DFT results

Formula  Space group  Case  lab value  Functional  Index of refraction n(λ → ∞) at the independent-particle level  Long-wavelength birefringence in the independent-particle approximation
HgMg3Se4  P-43m  gap: HSE06, wavelength: 589, thickness: 500  -  r²SCAN+rVV10 with independent particles and HSE06's gap, at long wavelengths  2.30  0.000
PdMnTeO6  P-31c  gap: HSE06, wavelength: 589, thickness: 200  -  r²SCAN+U with independent particles and HSE06's gap, at long wavelengths  2.46  0.247
CaAg2SiSe4  I222  gap: own, wavelength: 589, thickness: 500  -  r²SCAN with independent particles and r²SCANh's gap, at long wavelengths  2.561  0.202
La2Sn2O7  P21/c  gap: HSE06, wavelength: 589, thickness: 500  -  r²SCAN with independent particles and HSE06's gap, at long wavelengths  1.95  0.041
chalcopyrite SnMgSb2  -  gap: HSE06, wavelength: 589, thickness: 500  -  r²SCAN+rVV10 with independent particles and HSE06's gap, at long wavelengths  3.42  0.049
Cu3Nd3Sb4  I-43d  gap: HSE06, wavelength: 589, thickness: 500  -  r²SCAN with independent particles and HSE06's gap, at long wavelengths  4.683  0.000
Pr2O2Te (praseodymium oxytelluride)  I4/mmm  gap: HSE06, wavelength: 589, thickness: 500  -  r²SCAN with independent particles and HSE06's gap, at long wavelengths  2.48  0.187
MoSc2O6  P321  gap: own, wavelength: 589, thickness: 500  -  r²SCAN with independent particles and r²SCANh's gap, at long wavelengths  2.323  0.039
Ag2BeSiTe4  I-42m  gap: HSE06, wavelength: 589, thickness: 500  -  r²SCAN with independent particles and HSE06's gap, at long wavelengths  2.96  0.077
SmB3O6 (samarium metaborate)  C2/c  gap: HSE06, wavelength: 589, thickness: 500  -  r²SCAN with independent particles and HSE06's gap, at long wavelengths  1.731  0.066
AlCu2BSe4  I-4  gap: HSE06, wavelength: 800, thickness: 500  -  r²SCAN with independent particles and HSE06's gap, at long wavelengths  2.655  0.013
pyrochlore Pt2Y2O7  -  gap: HSE06, wavelength: 275, thickness: 500  -  r²SCAN with independent particles and HSE06's gap, at long wavelengths  2.34  0.000
Ta2AlO6  Cmmm  gap: HSE06, wavelength: 589, thickness: 500  -  r²SCAN with independent particles and HSE06's gap, at long wavelengths  2.434  0.511
VO (vanadium monoxide)  Pmmn  gap: HSE06, wavelength: 589, thickness: 500  -  r²SCAN+U with independent particles and HSE06's gap, at long wavelengths  2.29  0.098
willemite-type zinc germanate  -  gap: own, wavelength: 589, thickness: 500  refractive index = 1.769 (at 589 nm, middle principal value)  r²SCAN with independent particles and r²SCAN's gap, at long wavelengths  1.83  0.027
rutile SnO2  P42/mnm  gap: G0W0, wavelength: 193, thickness: 500  refractive index = 2.1, size of the birefringence = 0.096 (cassiterite (tetragonal))  r²SCAN with independent particles and G0W0's gap, at long wavelengths  1.91  0.077
HfYF7  P2_1  gap: own, wavelength: 589, thickness: 500  -  r²SCAN with independent particles and r²SCAN0's gap, at long wavelengths  1.44  0.012
K2NiF4-type barium orthostannate  -  gap: HSE06, wavelength: 470, thickness: 500  -  r²SCAN with independent particles and HSE06's gap, at long wavelengths  1.941  0.035
hexagonal InFeO3  -  gap: HSE06, wavelength: 589, thickness: 200  -  r²SCAN+U with independent particles and HSE06's gap, at long wavelengths  2.11  0.029
cubic spinel zinc gallate  -  gap: HSE06, wavelength: 589, thickness: 500  refractive index = 1.948 (spinel, single crystal, at 600 nm, ellipsometry)  r²SCAN with independent particles and HSE06's gap, at long wavelengths  1.875  0.000
tetragonal strontium magnesium tungstate  -  gap: HSE06, wavelength: 589, thickness: 500  -  r²SCAN with independent particles and HSE06's gap, at long wavelengths  2.04  0.007
MgHg2Cd2Te5  R3m  gap: HSE06, wavelength: 589, thickness: 30  -  r²SCAN+rVV10 with independent particles and HSE06's gap, at long wavelengths  2.94  0.128
geikielite (magnesium titanate)  R-3  gap: HSE06, wavelength: 589, thickness: 500  refractive index = 2.19 (geikielite (hexagonal), mean index)  r²SCAN with independent particles and HSE06's gap, at long wavelengths  2.05  0.162
CaNa2P4O12  P4/nbm  gap: HSE06, wavelength: 589, thickness: 500  -  r²SCAN with independent particles and HSE06's gap, at long wavelengths  1.57  0.014